Pd3AgCu2 (space group P4/mmm) by HSE06 => density of states within about 0.4 eV of the Fermi level 0.369 states/eV per atom
AlGaPdRu (space group Pmmm, orthorhombic) by HSE12 => density of states within about 0.4 eV of the Fermi level 0.155 states/eV per atom
Y3AlS (space group R-3m) by LDA => density of states within about 0.4 eV of the Fermi level 0.596 states/eV per atom
2H-NbSe2 (space group P63/mmc), S substituting for Se, 1 in 16 by r2SCAN (remark: doubtful: the cells may differ in a second way, such as a distortion that only some of them made, so their differences needn't come from the stated change) => density of states within about 0.4 eV of the Fermi level 0.647 states/eV per atom
dihafnium silicide (space group I4/mcm, tetragonal), Cd incorporated on the Si sublattice (Cd_Si), with 12.5% cadmium by LAK => density of states within about 0.4 eV of the Fermi level 0.485 states/eV per atom
Nb2Co12P7 (space group P-6), neutral P vacancy (next to 7 Co and 2 Nb), 42-atom cell by N12 => density of states within about 0.4 eV of the Fermi level 0.919 states/eV per atom, spin polarisation near the Fermi level -11.26 %, net spin moment of the cell 9.155 μB, largest spin moment on one atom 0.750 μB
LaPt5Sb (space group P-1), neutral Sb vacancy, 42-atom cell by r²SCAN+rVV10 => density of states within about 0.4 eV of the Fermi level 0.569 states/eV per atom
Sc2SbTe (space group R-3m, rhombohedral), neutral Te-on-Sc antisite (Te_Sc), 28-atom supercell by HSE06 => density of states within about 0.4 eV of the Fermi level 0.327 states/eV per atom
AgY4SeS2 (space group P2/m, monoclinic), Cl incorporated on the S sublattice (Cl_S) (site 2 of 2), on 1 of 8 sublattice sites by LDA => density of states within about 0.4 eV of the Fermi level 0.555 states/eV per atom
ZrAuGa2 (space group P4/mmm), Li substituting for Ga, 1 in 16 by PBEsol => density of states within about 0.4 eV of the Fermi level 0.411 states/eV per atom
Cr8TaZr3 (space group Cm, monoclinic), Y incorporated on the Zr sublattice (Y_Zr) (next to 12 Cr, 3 Ta and 1 Zr), on 1 of 9 sublattice sites by r²SCAN+rVV10 => density of states within about 0.4 eV of the Fermi level 0.673 states/eV per atom
Al3Mo2V2 (space group R-3m, rhombohedral), Ta incorporated on the Mo sublattice (Ta_Mo), on 1 of 8 sublattice sites by HSE06 => density of states within about 0.4 eV of the Fermi level 0.500 states/eV per atom
GaZn3Sr (space group I4mm, tetragonal), Ge incorporated on the Ga sublattice (Ge_Ga), on 1 of 5 sublattice sites by PBEsol => density of states within about 0.4 eV of the Fermi level 0.411 states/eV per atom
Ti4O5 (space group I4/m, tetragonal), Pb incorporated on the Ti sublattice (Pb_Ti), on 1 of 16 sublattice sites by r2SCAN => density of states within about 0.4 eV of the Fermi level 0.450 states/eV per atom
Ca2Rh3CuSb4 (space group P-4m2) by r2SCAN => density of states within about 0.4 eV of the Fermi level 0.506 states/eV per atom
AlB2-type zirconium diboride, W incorporated on the Zr sublattice (W_Zr), on 1 of 8 sublattice sites by rev-vdW-DF2 => density of states within about 0.4 eV of the Fermi level 0.179 states/eV per atom
ZnRh2Ba (space group R-3m, rhombohedral) by r2SCAN => density of states within about 0.4 eV of the Fermi level 0.676 states/eV per atom
MoTiW2S8 (space group P3m1, trigonal), Sb incorporated on the Mo sublattice (Sb_Mo), on 1 of 4 sublattice sites by LDA => density of states within about 0.4 eV of the Fermi level 0.219 states/eV per atom
Pt3SrP (space group C2/m, monoclinic), Pd incorporated on the Pt sublattice (Pd_Pt) (12-fold site), on 1 of 18 sublattice sites by WC => density of states within about 0.4 eV of the Fermi level 0.387 states/eV per atom
ordered Sn0.6Ge0.4S0.4Se1.6 (space group P-3m1, trigonal), Cl incorporated on the S sublattice (Cl_S), on 1 of 6 sublattice sites by optB86b-vdW => density of states within about 0.4 eV of the Fermi level 0.378 states/eV per atom
CoAuIn3 (space group P3m1), Sn substituting for In (9-fold site), 1 in 18 by HISS => density of states within about 0.4 eV of the Fermi level 0.239 states/eV per atom
IrRuY4 (space group C2/c, monoclinic), Pd incorporated on the Ir sublattice (Pd_Ir), on 1 of 4 sublattice sites by r²SCAN+SOC => density of states within about 0.4 eV of the Fermi level 0.799 states/eV per atom
CoIrTi (space group P6_3/mmc, hexagonal) by r2SCAN => density of states within about 0.4 eV of the Fermi level 0.678 states/eV per atom
orthorhombic CuSrO2, Na incorporated on the Sr sublattice (Na_Sr), on 1 of 8 sublattice sites by HSE06 => density of states within about 0.4 eV of the Fermi level 0.129 states/eV per atom
Ir7W (space group Fm-3m, cubic), neutral W-on-Ir antisite (W_Ir) (next to 12 Ir), 32-atom supercell by LAK => density of states within about 0.4 eV of the Fermi level 0.681 states/eV per atom
WUC2 (space group Pnma, orthorhombic) by OFR2 => density of states within about 0.4 eV of the Fermi level 0.999 states/eV per atom
TiRuIrSn (space group I-4m2), neutral Ir-on-Ru antisite, 32-atom cell by optB88-vdW => density of states within about 0.4 eV of the Fermi level 0.380 states/eV per atom
Al4Ga4Fe4Sc (space group I4/mmm, tetragonal), Tl incorporated on the Al sublattice (Tl_Al), with 25% thallium by HSE06 => density of states within about 0.4 eV of the Fermi level 0.316 states/eV per atom, spin polarisation near the Fermi level -27.87 %, net spin moment of the cell 9.444 μB, largest spin moment on one atom 2.659 μB
ordered Sn0.375Ge0.625 (space group Cm, monoclinic), Sb incorporated on the Sn sublattice (Sb_Sn) (site 3 of 3), on 1 of 12 sublattice sites by LAK => density of states within about 0.4 eV of the Fermi level 0.157 states/eV per atom
MnIrBa2O6 (space group Fm-3m, cubic) by r²SCAN-L (remark: doubtful: the cells may be in different spin or electronic states, so their differences needn't come from the stated change) => density of states within about 0.4 eV of the Fermi level 0.743 states/eV per atom, spin polarisation near the Fermi level 27.35 %
IrLaSiP (space group P4/nmm, tetragonal), neutral Si-on-Ir antisite (Si_Ir), 32-atom supercell by rSCAN => density of states within about 0.4 eV of the Fermi level 0.327 states/eV per atom
Cu2Ag (space group C2/m, monoclinic), Pt incorporated on the Ag sublattice (Pt_Ag) (13-fold site), on 1 of 12 sublattice sites by HISS => density of states within about 0.4 eV of the Fermi level 0.219 states/eV per atom